Computed values

Within LDA on r2SCAN+rVV10 geometries, a Pca2_1 HfO2 (111) slab in vacuum (5 cation layers) (polar axis c, with 1 × (NH2⁻ added on the positive face and H⁺ added on the negative face) per 45 Å² cell) (remark: not checked against measurements) is found to have a specific surface energy (mean of both faces, relative to the crystal and free NH3 at 0 K) of 1.24 J m⁻², an energy with respect to the bulk monoclinic (P21/c) phase and isolated NH3 at 0 K of 396.3 meV per cation, a total energy of the corresponding bulk phase relative to the bulk m-phase (P21/c) of 48.6 meV per cation and a NH3 adsorption energy per pair of charges placed on the faces, relative to the clean slab (negative if exothermic) of -2.402 eV.